According to r2SCAN with HSE06 band edges, crystalline Hf3NbN4 on amorphous HfSiO4 (remark: a learned potential made the glass; doubtful) has a Schottky barrier height for holes of 3.878 eV.
According to r2SCAN with HSE06 band edges, amorphous Al₂O₃ covered by IrPb (remark: a learned potential made the glass; doubtful) has a Schottky barrier height for holes of 4.274 eV.